Compound, Symmetry, Theory, net magnetization [μ_B/atom]
tetragonal Li2AlBO4, I-4, r²SCAN+U, 0.0